Simulation summary

CuAu3Hf2 (P4mm, no. 99) was studied in PET-MAD-S 1.6 (machine-learned potential), where its E_f equals -0.46 eV atom⁻¹. La2CrNiO6 (R-3) was studied in DFT-r2SCAN, where its electronic density of states near the Fermi level (within about 0.4 eV) equals 0.407 states/eV per atom, its DOS spin polarization near E_F equals 93.47 %, its maximum local spin moment equals 2.275 μ_B and its mixing energy relative to LaNiO3 and LaCrO3 in the R-3c structure equals 8.256 meV per atom. Within HLE17, the point defect Vac_Ga⁰ (10-fold site) in Ga4Mg7 (P-6m2, no. 187) (33-atom supercell) is found to have an electronic density of states near the Fermi level (within about 0.4 eV) of 0.338 states/eV per atom. Within DFT-r2SCAN, Ge substituting for Sn in Ti5Ga2Sn (Fmmm) (1 in 4) is found to have an electronic density of states near the Fermi level (within about 0.4 eV) of 1.161 states/eV per atom. The point defect Vac_Zn⁰ (site 1 of 4) in Zn2HgSSe2 (Pm, no. 6) (pure-element reservoirs, 24-atom supercell) was studied in AM05 (remark: doubtful: it includes the strain energy of another functional's geometry), where its energy of formation equals 3.01 eV. Within DFT-r2SCAN, In2MgSiN4 (I-42m, no. 121) is found to have a mean atomic volume of 12.9 Å³/atom. Within HSE12s, the (11-20) AlAgY surface (P-6m2, no. 187) (4.6 Å slab) (remark: doubtful: it includes the strain energy of another functional's geometry) is found to have a specific surface energy of 1.30 J/m². The point defect Zr_Sc (site 3 of 3) in Cu4Sc3Y (P4/mmm, no. 123) (1 of 12 replaced) was studied in DFT-r2SCAN, where its a-axis lattice constant equals 4.657 Å, its lattice constant c equals 6.616 Å, its ⟨d_NN⟩ (dopant site, 8-fold coordination) equals 2.752 Å and its relative change in volume per atom equals 0.163 %.